First-principles data

cubic InTaO₃ (space group Fd-3m) / r²SCAN / energy of formation: -2.44 eV per atom
monoclinic Tm₅S₇ (space group C2/m) / r²SCAN / density: 6.82 g/cm³ / energy above competing phases: 6 meV/atom / states at Fermi level: 0.11 per eV per atom
hexagonal Ca₂Mg₂AlON₃ (space group P6₃mc), temperature: 300, grain: 20 / Boltzmann equation in PET-MAD, on a structure that the potential relaxed and DFT didn't / mean lattice thermal conductivity at 300 K by the Boltzmann equation in a learned potential: 6.47 W/(m K) / lattice thermal conductivity in its best direction at 300 K by the Boltzmann equation in a learned potential: 7.43 W/(m K) / lattice thermal conductivity in its worst direction at 300 K by the Boltzmann equation in a learned potential: 4.54 W/(m K) / ratio of the best direction's lattice thermal conductivity to the worst's at 300 K by the Boltzmann equation in a learned potential: 1.64 / mean lattice thermal conductivity with one isotope of each element at 300 K by the Boltzmann equation in a learned potential: 6.56 W/(m K) / mean width of the phonons, as a share of their frequency, at 300 K by the Boltzmann equation in a learned potential: 4.11 %
2H-MoTe₂ / r²SCAN's bands fitted to HSE06's (with spin-orbit coupling) / band gap of the bands used, in HSE06 with spin-orbit coupling: 1.15 eV
tetragonal NdAg₂Ge₂ (space group I4/mmm) / r²SCAN, quasi-harmonic to first order / mean linear thermal expansion at 300 K by r2SCAN: 16.0 10⁻⁶/K / mean linear thermal expansion from 300 to 1000 K by r2SCAN: 16.4 10⁻⁶/K / mean Grüneisen parameter at 300 K by r2SCAN: 2.16 / thermal pressure coefficient at 300 K by r2SCAN: 4.28 MPa/K
orthorhombic Y₂NiBe₂Si (space group Pmm2) / r²SCAN / energy of formation: -0.42 eV per atom
hexagonal SrIn₂P₂ (space group P6₃/mmc), bands: hse06, direction: fastest, kelvin: 300, field: 100, length: 50, screening: 0.022 / ensemble Monte Carlo (on r²SCAN's valleys corrected by HSE06, with an input set by hand) (remark: with an input chosen by hand) / mean velocity of electrons over their first 50 nm at 100 kV/cm: 2.11 10⁷ cm/s / electron mobility along the field by Monte Carlo: 2300 cm²/(V s)
tetragonal Sc₂Sb (space group P4/nmm) / r²SCAN+rVV10 (remark: the magnetic order is undecided) / net moment: 0.13 μB per atom